formula & space group & case & lab value & functional & calculated VBM–CBM gap [eV] \\
\hline
Pb2AlNbO6 & P4/mmm & +3% uniaxial strain along [110] & - & HSE06@PBE & 2.37 \\
TaGeSi & No. 8 & - & TaGeSi (phase not stated): band gap = 0 eV (metallic, no gap) & PBE & 0.00 \\
WTa$_{2}$CN$_{2}$ & No. 187 & - & - & WC & 0.00 \\
PtVS$_{2}$Se$_{2}$ & - & atomically thin sheet & - & r²SCAN+rVV10 & 0.00 \\